GaAlSb2 in P-4m2, Ni on Ga's site, an ordered alloy
functional: hybrid DFT (HSE06)
remark: this method missed its lab check
highest stable charge: 0.00 e

rutile GeO2 in P42/mnm, Nb on Ge's site
functional: r²SCAN with HSE06 band edges
remark: a further charge may be stable; this method missed its lab check
highest stable charge: 1 e
lowest stable charge: 0.00 e

1T-HfS$_{2}$ in P$\bar{3}$m1, $\mathrm{Pd_{Hf}}$
functional: DD-RSH-CAM
remark: a further charge may be stable
highest stable charge: 0.00 e

InAl$_{3}$As$_{4}$ in P$\bar{4}$3m, $\mathrm{Pt_{Al}}$, alloy with ordered site occupancies
functional: DD-RSH-CAM
highest stable charge: 1 e
lowest stable charge: -2 e

GaAl$_{3}$P$_{4}$ in P$\bar{4}$3m, $\mathrm{Ca_{Ga}}$, alloy with ordered site occupancies
functional: hybrid DFT (HSE06)
remark: a further charge may be stable; not checked against measurements
highest stable charge: 0.00 e
lowest stable charge: -1 e

rhombohedral LaAlO$_{3}$, $\mathrm{Rh_{Al}}$
functional: DD-RSH-CAM
remark: the carriers may be the host's own; a charge may not be stable
highest stable charge: 4 e

tetragonal BaTiO$_{3}$, $\mathrm{Mg_{Ba}}$
functional: hybrid DFT (HSE06)
remark: the perfect host is probably unstable at 0 K; the carriers may be the host's own; a charge may not be stable; a further charge may be stable
highest stable charge: 2 e

MgZn3Se4 in P-43m, interstitial Ag, an ordered alloy
functional: r²SCAN with HSE06 band edges
remark: a lower state may be missing
highest stable charge: 1 e
lowest stable charge: 0.00 e